Calculated properties

rhombohedral ordered LiMg0.5Hg0.5F3 (R3); HSE06+BSE; binding energy of the lowest direct exciton: 1.394 eV; energy of the lowest bright exciton: 3.691 eV; refractive index at 589 nm with excitons: 1.640
monoclinic TlHgFCl2 (P21/m); HSE06+BSE; binding energy of the lowest direct exciton: 0.964 eV; refractive index at 589 nm with excitons: 2.270
rhombohedral LuScB2O6 (R-3); HSE06+BSE (remark: doubtful); binding energy of the lowest direct exciton: 0.976 eV; energy of the lowest bright exciton: 5.612 eV; refractive index at 589 nm with excitons: 1.918
monoclinic KNa2TlBrCl3 (Pm); HSE06+BSE; binding energy of the lowest direct exciton: 0.769 eV; energy of the lowest bright exciton: 3.890 eV; refractive index at 589 nm with excitons: 2.000
tetragonal zircon BiVO4 (I41/amd); HSE06+BSE; binding energy of the lowest direct exciton: 0.465 eV; energy of the lowest bright exciton: 3.268 eV; refractive index at 589 nm with excitons: 2.469 [expt.: BiVO4 (phase not stated): refractive index = 2.45 (single crystal, at 670 nm, mean refractive index)]
rhombohedral BaLa2SnO6 (R3), +3% [0001] uniaxial strain; HSE06+BSE (remark: doubtful); binding energy of the lowest direct exciton: 0.478 eV; refractive index at 589 nm with excitons: 2.067
triclinic NO2 (P-1), at 4 GPa; HSE06+BSE; binding energy of the lowest direct exciton: 3.160 eV; energy of the lowest bright exciton: 3.168 eV
CsRbCaCl4 (I4mm), -1.2% biaxial strain in the (001) plane; HSE06+BSE; binding energy of the lowest direct exciton: 1.072 eV; energy of the lowest bright exciton: 5.395 eV; refractive index at 589 nm with excitons: 1.755
tetragonal K2CaGeO4 (I-4); HSE06+BSE; binding energy of the lowest direct exciton: 1.006 eV; refractive index at 589 nm with excitons: 1.766
monoclinic Li2CO3; HSE06+BSE; binding energy of the lowest direct exciton: 3.620 eV; energy of the lowest bright exciton: 6.310 eV; refractive index at 589 nm with excitons: 1.643 [expt.: refractive index = 1.43 (monoclinic, at 589 nm, lower of two listed values)]
rhombohedral K2BaMo2O8 (R-3m); HSE06+BSE; binding energy of the lowest direct exciton: 2.614 eV; energy of the lowest bright exciton: 3.729 eV; refractive index at 589 nm with excitons: 1.843
monoclinic ordered Si0.25Ge0.75O2 (C2); HSE06+BSE; binding energy of the lowest direct exciton: 1.054 eV; refractive index at 589 nm with excitons: 1.711
hexagonal ordered Mg0.75Zn0.25O (P-6m2); HSE06+BSE; binding energy of the lowest direct exciton: 0.621 eV; energy of the lowest bright exciton: 3.788 eV; refractive index at 589 nm with excitons: 1.815
monoclinic AlB2N3 (Cm), at 10 GPa; HSE06+BSE; binding energy of the lowest direct exciton: 0.351 eV; energy of the lowest bright exciton: 4.186 eV; refractive index at 589 nm with excitons: 2.310
monoclinic C3BrN (P21/m); HSE06+BSE; binding energy of the lowest direct exciton: 2.542 eV
zinc-blende BeO; HSE06+BSE; binding energy of the lowest direct exciton: 0.631 eV; refractive index at 589 nm with excitons: 1.726 [expt.: BeO (P63mc): refractive index = 1.724 (at 589 nm); BeO (wurtzite, P63mc): exciton binding energy = 175 meV]
orthorhombic CaZr2SO8 (Cmmm); HSE06+BSE; binding energy of the lowest direct exciton: 0.647 eV; refractive index at 589 nm with excitons: 2.093
Sr2CuO2I (R-3m); HSE06+BSE; binding energy of the lowest direct exciton: 1.433 eV; energy of the lowest bright exciton: 2.981 eV; refractive index at 589 nm with excitons: 2.058
orthorhombic MgTiO3 (Cmcm); HSE06+BSE; binding energy of the lowest direct exciton: 0.558 eV; refractive index at 589 nm with excitons: 2.406 [expt.: MgTiO3 (geikielite (hexagonal), R-3): refractive index = 2.19 (mean index)]
rock-salt CaO (Fm-3m), at 8 GPa; HSE06+BSE; binding energy of the lowest direct exciton: 0.464 eV; refractive index at 589 nm with excitons: 2.039 [expt.: CaO (cubic, Fm-3m) at ambient pressure: refractive index = 1.837 (293 K)]
Ruddlesden-Popper Ba2SnO4, +4.5% [100] uniaxial strain; G0W0+BSE; binding energy of the lowest direct exciton: 0.521 eV; energy of the lowest bright exciton: 4.666 eV; refractive index at 589 nm with excitons: 2.021
rhombohedral CdSiF6 (R-3), (10-10) biaxial strain, ε_∥ = +2%, ε_⊥ = 0; HSE06+BSE; binding energy of the lowest direct exciton: 1.641 eV; energy of the lowest bright exciton: 6.183 eV; refractive index at 589 nm with excitons: 1.453
orthorhombic TeO2 (Fdd2), biaxially strained by +1% in the (001) plane; HSE06+BSE; binding energy of the lowest direct exciton: 0.523 eV; energy of the lowest bright exciton: 4.509 eV; refractive index at 589 nm with excitons: 2.342 [expt.: unstrained TeO2 (P41212): refractive index = 2.26 (at 633 nm)]
tetragonal CaWO4 (I41/a); HSE06+BSE; binding energy of the lowest direct exciton: 1.734 eV; energy of the lowest bright exciton: 4.432 eV; refractive index at 589 nm with excitons: 1.985 [expt.: refractive index = 1.92 (scheelite, at 589 nm, mean index)]